DFT results

germanium (space group No. 227) (under [100] uniaxial tensile stress) was studied in r²SCAN, where its distance between the Ge-Ge neighbours that the load stretches most (at 27.5% tensile strain) equals 2.639 Å and its distance between the Ge-Ge neighbours that the load stretches most (at 30% tensile strain) equals 2.650 Å.